Calculated properties

NiCoGeSi in Pm, -1.6% uniaxial strain along [100]
functional: PBE
electronic DOS in a window of about ±0.2 eV centered on the Fermi energy: 0.337 states/eV per atom
strain-induced change in total energy: 0.892 meV per atom
longitudinal stress in uniaxial tension (+) or compression (−): -1.542 GPa

Pt₂Nb in Immm
functional: PBEsol
electronic DOS in a window of about ±0.2 eV centered on the Fermi energy: 0.529 states/eV per atom
average Fermi velocity: 6.289 10⁵ m/s

NbHfO₄ in P4̄m2
functional: RPBE
electronic DOS in a window of about ±0.2 eV centered on the Fermi energy: 0.658 states/eV per atom

Fe4SeTe3 in P-6m2
functional: AM05
electronic DOS in a window of about ±0.2 eV centered on the Fermi energy: 0.972 states/eV per atom
spin polarization near the Fermi level: -26.74 %
largest local magnetic moment (spin contribution): 1.921 Bohr magnetons

Y4Pd4AlBi in P4/m
functional: AM05
electronic DOS in a window of about ±0.2 eV centered on the Fermi energy: 0.572 states/eV per atom

IrCo2Al in Immm
functional: PBEsol
remark: doubtful: the average over energy may be far from the value at the Fermi level itself, and can even change the other way
electronic DOS in a window of about ±0.2 eV centered on the Fermi energy: 1.046 states/eV per atom

CuCoSi₂ in Pmc2₁, +2.25% biaxial strain in the (001) plane, other dimensions held
functional: PBE
electronic DOS in a window of about ±0.2 eV centered on the Fermi energy: 0.331 states/eV per atom

Si₅C₂Ge₃ in I4̄m2, +3% biaxial strain in the (001) plane
functional: PBEsol
electronic DOS in a window of about ±0.2 eV centered on the Fermi energy: 0.098 states/eV per atom

rocksalt hafnium(IV) carbide in Fm3̄m, +1.5% biaxial strain in the (110) plane
functional: r²SCAN
electronic DOS in a window of about ±0.2 eV centered on the Fermi energy: 0.120 states/eV per atom
strain-induced change in total energy: 9.315 meV per atom
⟨σ_∥⟩ (tension positive): 8.148 GPa

HfZrNb2N4 in P2/m, +1.6% biaxial strain in the (001) plane, other dimensions held
functional: PBEsol
electronic DOS in a window of about ±0.2 eV centered on the Fermi energy: 0.360 states/eV per atom
strain-induced change in total energy: 11.18 meV per atom
⟨σ_∥⟩ (tension positive): 10.21 GPa

Cs2AuTlI6 in P4/mmm, at 8 GPa
functional: PBEsol
remark: doubtful
electronic DOS in a window of about ±0.2 eV centered on the Fermi energy: 0.165 states/eV per atom

TaWS2Se2, sheet
functional: rSCAN
electronic DOS in a window of about ±0.2 eV centered on the Fermi energy: 0.513 states/eV per atom

GeSi4C in P3m1, +2% biaxial strain in the (0001) plane
functional: PBEsol
electronic DOS in a window of about ±0.2 eV centered on the Fermi energy: 0.119 states/eV per atom
⟨σ_∥⟩ (tension positive): 3.596 GPa

K₂NCl in P6̄m2
functional: LDA
electronic DOS in a window of about ±0.2 eV centered on the Fermi energy: 0.674 states/eV per atom

FeMn2CSn in P4/mmm, +3% uniaxial strain along [100]
functional: PBEsol
electronic DOS in a window of about ±0.2 eV centered on the Fermi energy: 0.919 states/eV per atom
spin polarization near the Fermi level: -16.04 %
largest local magnetic moment (spin contribution): 1.517 Bohr magnetons

Zr2CN in P4/mmm
functional: r²SCAN
electronic DOS in a window of about ±0.2 eV centered on the Fermi energy: 0.238 states/eV per atom
average Fermi velocity: 8.469 10⁵ m/s

Co₄Nb₂TaTi in Amm2, on the lattice of TiTaNb2Ru4
functional: r²SCAN
electronic DOS in a window of about ±0.2 eV centered on the Fermi energy: 0.668 states/eV per atom
spin polarization near the Fermi level: 7.40 %
largest local magnetic moment (spin contribution): 1.562 Bohr magnetons

hcp lanthanum metal
functional: WC
electronic DOS in a window of about ±0.2 eV centered on the Fermi energy: 1.859 states/eV per atom
average Fermi velocity: 3.351 10⁵ m/s

Ni₃Fe₂Mn in Pmmm
functional: r²SCAN
electronic DOS in a window of about ±0.2 eV centered on the Fermi energy: 0.596 states/eV per atom
spin polarization near the Fermi level: -46.86 %
largest local magnetic moment (spin contribution): 3.299 Bohr magnetons

auricupride (Cu₃Au), at 8 GPa
functional: PBEsol
electronic DOS in a window of about ±0.2 eV centered on the Fermi energy: 0.241 states/eV per atom
isotropically averaged Drude plasma energy: 7.259 eV
⟨ρλ⟩ (orientational average): 9.543 10⁻¹⁶ Ω m²

ScCrH2 in Pmmm, -1% uniaxial strain along [001]
functional: r²SCAN
electronic DOS in a window of about ±0.2 eV centered on the Fermi energy: 0.283 states/eV per atom
average Fermi velocity: 3.642 10⁵ m/s
spin polarization near the Fermi level: -8.58 %
largest local magnetic moment (spin contribution): 2.853 Bohr magnetons

molybdenum monophosphide in P6̄m2, -0.8% uniaxial strain along [11-20]
functional: PBE
electronic DOS in a window of about ±0.2 eV centered on the Fermi energy: 0.396 states/eV per atom
average Fermi velocity: 6.116 10⁵ m/s
strain-induced change in total energy: 0.844 meV per atom
longitudinal stress in uniaxial tension (+) or compression (−): -2.261 GPa

Rh₃GdB in Pm3̄m, -1.2% uniaxial strain along [001]
functional: r²SCAN
electronic DOS in a window of about ±0.2 eV centered on the Fermi energy: 0.481 states/eV per atom
spin polarization near the Fermi level: 13.86 %
largest local magnetic moment (spin contribution): 6.832 Bohr magnetons

AlGaNAs in P3m1
functional: PBE
electronic DOS in a window of about ±0.2 eV centered on the Fermi energy: 0.105 states/eV per atom

CsCl-type CaTl in Pm-3m
functional: SCAN
electronic DOS in a window of about ±0.2 eV centered on the Fermi energy: 0.425 states/eV per atom
average Fermi velocity: 10.45 10⁵ m/s

A-type dipraseodymium trioxide in P3̄m1, -4.5% uniaxial strain along [1-100]
functional: PBE
electronic DOS in a window of about ±0.2 eV centered on the Fermi energy: 1.895 states/eV per atom
spin polarization near the Fermi level: 100 %
largest local magnetic moment (spin contribution): 1.840 Bohr magnetons
strain-induced change in total energy: 10.59 meV per atom
longitudinal stress in uniaxial tension (+) or compression (−): -5.008 GPa

Ti₃HfSi₂Ge₂ in Pm, at 3 GPa
functional: PBEsol
electronic DOS in a window of about ±0.2 eV centered on the Fermi energy: 0.277 states/eV per atom

gamma-titanium monoaluminide in P4/mmm, at 3 GPa
functional: PBEsol
electronic DOS in a window of about ±0.2 eV centered on the Fermi energy: 0.895 states/eV per atom
average Fermi velocity: 3.718 10⁵ m/s

4H hexagonal metallic silver, started as P63/mmc
functional: PBEsol
electronic DOS in a window of about ±0.2 eV centered on the Fermi energy: 0.278 states/eV per atom

OsPbPAs in P3m1
functional: PBE
electronic DOS in a window of about ±0.2 eV centered on the Fermi energy: 0.665 states/eV per atom
average Fermi velocity: 4.365 10⁵ m/s
C11: 70.94 GPa
C12: 68.11 GPa
C13: 16.97 GPa
C33: 35.02 GPa

ZnTa₃ in Pmm2
functional: PBE
electronic DOS in a window of about ±0.2 eV centered on the Fermi energy: 0.901 states/eV per atom

CoPtCu in P3m1
functional: PBE
electronic DOS in a window of about ±0.2 eV centered on the Fermi energy: 0.902 states/eV per atom
average Fermi velocity: 3.763 10⁵ m/s
spin polarization near the Fermi level: -62.62 %
largest local magnetic moment (spin contribution): 1.837 Bohr magnetons